Computed values

transition-state theory on r²SCAN+rVV10 predicts that the reaction O-[C3H9Si]* + AlEt3 → O-AlEt2* + [C3H9Si]Et (AlEt3 = triethylaluminium) at a full inhibitor layer of (dimethylamino)trimethylsilane (bound by SiMe3(NMe2) + H* → SiC3H9* + C2H7N; 0.7 per nm²) on SiOCH model surface of methylated a-SiO2 (2.8 Si-CH3/nm², 1.4 OH/nm²) (1.45 nm² supercell, gas pressure 10 Pa) (remark: not checked against measurements; one patch of a glass that a learned potential made; the slab may have a lower form; with estimated vibrations) has a base-10 logarithm of the per-site net rate in s⁻¹ at 150 °C, assuming no competing reactions of -14.7, a base-10 logarithm of the per-site net rate in s⁻¹ at 250 °C, assuming no competing reactions of -12.7 and a base-10 logarithm of the per-site net rate in s⁻¹ at 350 °C, assuming no competing reactions of -11.3.
r²SCAN+rVV10 gives a free-standing (101) slab of polar orthorhombic (Pca21) HfO2 with 10 cation layers (bare slab, polar direction along c) (remark: not checked against measurements) a bulk energy of the parent phase with respect to monoclinic P21/c bulk of 44.8 meV per cation.
transition-state theory with Eckart tunneling on ωB97M-V//ωB97X-D3(BJ) predicts that the gas-phase reaction SiCl(CH3)3 + Si(OSiH3)3 → Si(CH3)3 + SiCl(OSiH3)3 (second reactant: a molecular model of an E′ centre, which is a threefold Si with an unpaired electron; surface modeled: silica) (remark: not checked against measurements) has a log10 of the per-collision reaction probability at 100 °C in the high-pressure limit of -16.0, a log10 of the per-collision reaction probability at 200 °C in the high-pressure limit of -14.1, a log10 of the per-collision reaction probability at 300 °C in the high-pressure limit of -12.8 and a log10 of the per-collision reaction probability at 400 °C in the high-pressure limit of -11.9.
RPBE//r²SCAN+rVV10 predicts that the reaction N-SiH2(NEt2)* + H → N-SiH2* + HNEt2 (ligand's removal by a hydrogen atom; following N-H* + SiH2(NEt2)2 → N-SiH2(NEt2)* + HNEt2; the grafted Si is bonded to one NH of the surface) on β-Si3N4(0001) with 6.0 surface NH2 and 6.0 surface NH species per square nanometre (surface cell area 1.50 nm²) (remark: not checked against measurements; the saddle covers only part of the step) has an activation energy with respect to the adsorbed reactant of 0.45 eV, a TS energy vs. separated reactants of 0.53 eV and an Ea,rev (from adsorbed products) of 0.12 eV.
r²SCAN predicts that GaN (gallium nitride) (P63mc) (B4 structure, tensile axis ∥ [10-11], uniaxial stress state) has an energy relative to the unstrained structure at 15% tensile strain of 189.3 meV per atom, an energy relative to the unstrained structure at 17.5% tensile strain of 248.2 meV per atom and an energy relative to the unstrained structure at 18.8% tensile strain of 278.4 meV per atom.
r²SCAN+rVV10+SOC predicts that substitutional CH on the Se site in freestanding single-layer 1T-PtSe2 (remark: such values missed their lab check) has a trap level Et − Ev (1+/0) of -0.34 eV, a trap depth Ec − Et (1+/0) of 1.73 eV, a defect level ε(+1/0) with respect to the vacuum level of -6.09 eV, a trap level Et − Ev (0/1-) of 0.54 eV, a trap depth Ec − Et (0/1-) of 0.85 eV and a defect level ε(0/-1) with respect to the vacuum level of -5.21 eV.
HSE06 on r²SCAN geometries predicts that a Ga atom (neighbours O at 1.82, 1.85, 1.88 and 1.88 Å; nearest metal Ga at 2.87 Å; 4.81 Å from the defect) at interstitial H (charge 0; as a hydroxyl; nearest metals Ga at 2.1 Å, Ga at 2.4 Å, Ga at 2.6 Å, Ga at 2.9 Å and Ga at 3.4 Å) in amorphous Ga2O3 (remark: a learned potential made the glass; this form is never the stable one in HSE06) has a spin-up minus spin-down s-electron count in the atomic PAW sphere of 0.002 electrons, a p-electron spin moment of the atom within its PAW sphere of 0.003 electrons and a nd↑ − nd↓ in the atom's PAW sphere of 0.002 electrons.
transition-state theory on rev-vdW-DF2//r²SCAN+rVV10 (no better than guessing on published processes) predicts that the initial uptake of (benzene)(1,3-cyclohexadiene)ruthenium after the inhibitor acetylacetone (enol) (100 Pa; a full layer wherever it stays) on clean Ru(0001) surface versus an a-SiO2 surface with 4.1 OH groups per nm² (partial pressure of the precursor: 10 Pa) (remark: this method missed its lab check on sticking probabilities; first steps on ideal surfaces, not a film's selectivity; one patch of a glass that a learned potential made; the limits are for a further step that takes 1 s or no time; the slab has a lower form; this approach missed its lab check on selectivity; uptake on Ru(0001) may be too high; uptake on SiO2 may be too low) has a lower bound on the orders of magnitude by which uptake is faster on Ru(0001) than on SiO2 at 150 °C of -5.7, a lower bound on the orders of magnitude by which uptake is faster on Ru(0001) than on SiO2 at 250 °C of -4.5, a lower bound on the orders of magnitude by which uptake is faster on Ru(0001) than on SiO2 at 350 °C of -3.8, a log10(uptake rate on Ru(0001) / uptake rate on SiO2) at 150 °C, upper limit of -2.3, a log10(uptake rate on Ru(0001) / uptake rate on SiO2) at 250 °C, upper limit of 0.8 and a log10(uptake rate on Ru(0001) / uptake rate on SiO2) at 350 °C, upper limit of 2.9.
r²SCAN with semicore states gives an O atom (bonded to 1 In, 1 Ga and 2 Zn at 1.85 to 2.11 Å) in low-density amorphous structure of InGaZnO4 at 5.24 grams per cubic centimetre (quenched structure 1, no defects) (remark: such values missed their lab check; a learned potential made the glass) a ¹⁷O QCC (C_Q) of 3.03 MHz.
r²SCAN+rVV10//rev-vdW-DF2 gives SiH3F* -> SiH2F* + H* on PtSi(011) with Si termination, in the b < a < c setting (remark: not checked against measurements) a reaction energy relative to isolated adsorbed species, without coadsorbate interactions of -1.56 eV.
PBE0-D3(BJ)//ωB97X-D3(BJ) gives the gas-phase dissociation TiH(NHMe)3 → Ti(NHMe)3 + H (remark: not checked against measurements) a bond cleavage energy at 0 K of 2.60 eV.
ωB97M-V//ωB97X-D3(BJ) gives the gas-phase dissociation MnOBr2⁺ (rearranged) → MnBr2 + O⁺ (remark: not checked against measurements; the double hybrid and the other functionals disagree) a dissociation energy at 0 K of 6.21 eV.
r²SCAN+rVV10 gives a 4-atom rhodium nucleus on the clean NiAl(110) surface (lowest in energy among the flat-lying isomers) a minimum Rh-Rh interatomic distance in the cluster of 2.52 angstrom, a minimum distance to surface Al atoms of 2.41 angstrom, a cluster net charge from Bader analysis of -3.48 e, a net spin magnetisation of the cluster by Hirshfeld partitioning of 2.4 μB and a cluster adhesion energy referenced to the unrelaxed gas-phase cluster in its supported shape (positive means bound) of 11.80 eV.
transition-state theory on r²SCAN+rVV10 gives one He atom in Al2SiO5 glass (at the migration bottleneck of one glass model, inside a ring with 3 Al, 2 Si and 5 O members, centred 1.78 Å from the nearest atom before gas insertion, tightest contact 2.06 Å from guest He to host O) (remark: not checked against measurements; a learned potential made the glass; uncertain by an order of magnitude or more; a real film may be far more permeable) a cell-specific log10 permeability (mol/(m s Pa), dilute gas, T = 25 °C) of -32.3, a cell-specific log10 permeability (mol/(m s Pa), dilute gas, T = 200 °C) of -25.3, a cell-specific log10 permeability (mol/(m s Pa), dilute gas, T = 400 °C) of -21.8 and a cell-specific log10 permeability (mol/(m s Pa), dilute gas, T = 900 °C) of -18.2.
CCSD(T)//ωB97X-D3(BJ) gives the gas-phase dissociation WOBr2 → WBr2 + O (remark: not checked against measurements; some of this molecule's thresholds have a large triples correction; a ground state's spin is unsure) a bond cleavage energy at 0 K of 7.71 eV.
ωB97M(2)//PBE0-D3(BJ) predicts that the gas-phase reaction Zn(iPr-amd)(C2H5) → Zn(C2H5) + iPr-amd (iPr-amd: N,N'-diisopropylacetamidinate) (remark: not checked against measurements) has a reaction enthalpy at 298 K of 372.5 kJ mol⁻¹.